First-principles data

DFT-r2SCAN run on C substituting for Si at the coincidence interface of Pnma NiSi(010) with Ta-terminated WC-type TaN(0001), substituting on the most open Si site, one solute atom per 1.42 nm², matched at 5:19 surface cells, rotated by 7.4°, TaN strained by 3.5% and -3% (remark: not checked against measurements; an idealized interface, with no sites tried inside the TaN) finished: impurity segregation energy with respect to a substitutional lattice site in bulk NiSi (negative if bound) = -1.41 eV